Calculated properties

monoclinic HfGeN₂O (Cc)
functional: GGA-PBEsol
G_Hill: 30.43 GPa
VRH Young's modulus: 81.13 GPa
speed of sound (shear waves, polycrystal): 2.314 km s⁻¹
Debye characteristic temperature from elastic data: 299.1 K